DFT results

HSE12s run on orthorhombic Ag2CuSn in Imm2, #44 finished: computed band gap Eg = 0.00 eV
LDA run on orthorhombic Co5Ga in Cmmm, #65 finished: computed band gap Eg = 0.00 eV
LDA run on cubic YRhTe in F-43m, #216, -2.4% (111) biaxial strain finished: computed band gap Eg = 0.48 eV
HSE06+D3 run on trigonal HfSnSSe3 in P3m1, #156 (remark: doubtful: two programs disagree under rev-vdW-DF2) finished: computed band gap Eg = 0.99 eV
HSE06 run on rhombohedral Ca2Pd3Si in R-3m, #166 finished: computed band gap Eg = 0.00 eV
HSE06 run on cubic CsK3AuCl3 in Pm-3m, #221, +3% (111) biaxial strain finished: computed band gap Eg = 4.43 eV
PBEsol run on monoclinic Sr2MgPbS4 in P2/m, #10 finished: computed band gap Eg = 2.04 eV
r2SCAN+SOC run on rhombohedral Y2Al2Se in R-3m, #166 finished: computed band gap Eg = 0.00 eV
HSE06 run on AlB2P3 in P3m1 finished: computed band gap Eg = 0.83 eV
r2SCANh run on orthorhombic PbS2 in Pnnm, #58 finished: computed band gap Eg = 1.25 eV
r2SCAN run on orthorhombic AlRuGa in Pmmm, #47 finished: computed band gap Eg = 0.00 eV
HISS run on rhombohedral LaCu2Si in R-3m, #166 finished: computed band gap Eg = 0.00 eV